Computed values

clean rutile GeO2(110), ordered monolayer of the alcohol C10H5F17O (R-OH → RO* + H*, R = 1H,1H,2H,2H-perfluorodecyl, H* on a surface anion), surface density 3.74 molecules per nm², 2 in each cell
functional: rev-vdW-DF2
remark: not checked against measurements; sensitive to the slab's thickness; protons moved, so the layer isn't quite the equation's product
energy change per molecule on reaction of the gas with the uncoated surface (negative if energy is released): -2.07 eV
area-normalised energy of reaction between the uncoated substrate and the vapour (negative when exothermic): -7.7 eV/nm²